Computed values

r2SCAN run on VCrRhIr (Pmmm) finished: imaginary part of the interband dielectric function at 0.5 eV = 74, imaginary part of the interband dielectric function at 0.75 eV = 68, imaginary part of the interband dielectric function at 1 eV = 72, imaginary part of the interband dielectric function at 1.25 eV = 65, imaginary part of the interband dielectric function at 1.5 eV = 54, imaginary part of the interband dielectric function at 2 eV = 40
r2SCAN run on tetragonal CaLa2MgRu (P4/mmm, no. 123) finished: imaginary part of the interband dielectric function at 3 eV = 8.0, imaginary part of the interband dielectric function at 5 eV = 4.6
r2SCAN run on tetragonal Ti2ON (P4/mmm, no. 123) finished: imaginary part of the interband dielectric function at 3 eV = 2.0, imaginary part of the interband dielectric function at 5 eV = 2.9
r2SCAN run on Ni12GeB5 (Immm) finished: imaginary part of the interband dielectric function at 0.5 eV = 122, imaginary part of the interband dielectric function at 0.75 eV = 78, imaginary part of the interband dielectric function at 1 eV = 45, imaginary part of the interband dielectric function at 1.25 eV = 31, imaginary part of the interband dielectric function at 1.5 eV = 27, imaginary part of the interband dielectric function at 2 eV = 20
r2SCAN run on cubic TiV4Mo (F-43m, no. 216) finished: imaginary part of the interband dielectric function at 0.5 eV = 51, imaginary part of the interband dielectric function at 0.75 eV = 57, imaginary part of the interband dielectric function at 1 eV = 45, imaginary part of the interband dielectric function at 1.25 eV = 42, imaginary part of the interband dielectric function at 1.5 eV = 42, imaginary part of the interband dielectric function at 2 eV = 45
r2SCAN run on monoclinic Sc3ZnO (C2/m, no. 12) finished: imaginary part of the interband dielectric function at 0.5 eV = 59, imaginary part of the interband dielectric function at 0.75 eV = 47, imaginary part of the interband dielectric function at 1 eV = 35, imaginary part of the interband dielectric function at 1.25 eV = 25, imaginary part of the interband dielectric function at 1.5 eV = 18, imaginary part of the interband dielectric function at 2 eV = 13
r2SCAN run on tetragonal MnNiPtZn (I-4m2, no. 119) finished: imaginary part of the interband dielectric function at 3 eV = 12, imaginary part of the interband dielectric function at 5 eV = 7.0
r2SCAN run on orthorhombic Ca3Ge5 (Cmcm, no. 63) finished: imaginary part of the interband dielectric function at 3 eV = 16, imaginary part of the interband dielectric function at 5 eV = 7.2
r2SCAN run on cubic SrPdCu4 (F-43m, no. 216) finished: imaginary part of the interband dielectric function at 3 eV = 9.9, imaginary part of the interband dielectric function at 5 eV = 5.5
r2SCAN run on orthorhombic BaPd4P2 (Cmmm, no. 65) finished: imaginary part of the interband dielectric function at 3 eV = 10, imaginary part of the interband dielectric function at 5 eV = 4.5
r2SCAN run on trigonal U2N2Se (P-3m1, no. 164) finished: imaginary part of the interband dielectric function at 3 eV = 6.1, imaginary part of the interband dielectric function at 5 eV = 6.2
r2SCAN run on orthorhombic Y6Ni2In (Immm, no. 71) finished: imaginary part of the interband dielectric function at 0.5 eV = 53, imaginary part of the interband dielectric function at 0.75 eV = 43, imaginary part of the interband dielectric function at 1 eV = 39, imaginary part of the interband dielectric function at 1.25 eV = 33, imaginary part of the interband dielectric function at 1.5 eV = 24, imaginary part of the interband dielectric function at 2 eV = 16
r2SCAN run on HfNiP (P63/mmc) finished: imaginary part of the interband dielectric function at 3 eV = 11, imaginary part of the interband dielectric function at 5 eV = 12
r2SCAN run on pyrite-type NiAs2 (Pa-3, no. 205) finished: imaginary part of the interband dielectric function at 3 eV = 30, imaginary part of the interband dielectric function at 5 eV = 9.2
r2SCAN run on monoclinic TiAs2 (C2/m, no. 12) finished: imaginary part of the interband dielectric function at 0.5 eV = 67, imaginary part of the interband dielectric function at 0.75 eV = 47, imaginary part of the interband dielectric function at 1 eV = 30, imaginary part of the interband dielectric function at 1.25 eV = 27, imaginary part of the interband dielectric function at 1.5 eV = 26, imaginary part of the interband dielectric function at 2 eV = 19
r2SCAN run on tetragonal La2MgPd4Sb3 (P-4m2, no. 115) finished: imaginary part of the interband dielectric function at 3 eV = 10, imaginary part of the interband dielectric function at 5 eV = 7.9
r2SCAN run on cubic ScPd2Ga (Fm-3m, no. 225) finished: imaginary part of the interband dielectric function at 0.5 eV = 38, imaginary part of the interband dielectric function at 0.75 eV = 20, imaginary part of the interband dielectric function at 1 eV = 21, imaginary part of the interband dielectric function at 1.25 eV = 21, imaginary part of the interband dielectric function at 1.5 eV = 18, imaginary part of the interband dielectric function at 2 eV = 6.1
r2SCAN run on tetragonal Mg2Ir2In (P4/mbm, no. 127) finished: imaginary part of the interband dielectric function at 0.5 eV = 3.3, imaginary part of the interband dielectric function at 0.75 eV = 5.7, imaginary part of the interband dielectric function at 1 eV = 5.8, imaginary part of the interband dielectric function at 1.25 eV = 13, imaginary part of the interband dielectric function at 1.5 eV = 19, imaginary part of the interband dielectric function at 2 eV = 27
r2SCAN run on Mg5Pd6Bi (Cmmm) finished: imaginary part of the interband dielectric function at 3 eV = 8.4, imaginary part of the interband dielectric function at 5 eV = 5.3
r2SCAN run on hexagonal Sc10Si3Sb3 (P-62m, no. 189) finished: imaginary part of the interband dielectric function at 0.5 eV = 44, imaginary part of the interband dielectric function at 0.75 eV = 27, imaginary part of the interband dielectric function at 1 eV = 18, imaginary part of the interband dielectric function at 1.25 eV = 16, imaginary part of the interband dielectric function at 1.5 eV = 19, imaginary part of the interband dielectric function at 2 eV = 17
r2SCAN run on tetragonal Y2CuZn3Al4 (P-4m2, no. 115) finished: imaginary part of the interband dielectric function at 3 eV = 17, imaginary part of the interband dielectric function at 5 eV = 7.4
r2SCAN run on hexagonal Y3AgGa3Ge2 (P-62m, no. 189) finished: imaginary part of the interband dielectric function at 0.5 eV = 42, imaginary part of the interband dielectric function at 0.75 eV = 55, imaginary part of the interband dielectric function at 1 eV = 36, imaginary part of the interband dielectric function at 1.25 eV = 32, imaginary part of the interband dielectric function at 1.5 eV = 29, imaginary part of the interband dielectric function at 2 eV = 23
r2SCAN run on rhombohedral Y4N3S (R-3m, no. 166) finished: imaginary part of the interband dielectric function at 0.5 eV = 18, imaginary part of the interband dielectric function at 0.75 eV = 24, imaginary part of the interband dielectric function at 1 eV = 7.7, imaginary part of the interband dielectric function at 1.25 eV = 4.0, imaginary part of the interband dielectric function at 1.5 eV = 1.8, imaginary part of the interband dielectric function at 2 eV = 0.22
r²SCAN+rVV10 run on rhombohedral TaBSe (R-3m, no. 166) finished: imaginary part of the interband dielectric function at 3 eV = 14, imaginary part of the interband dielectric function at 5 eV = 13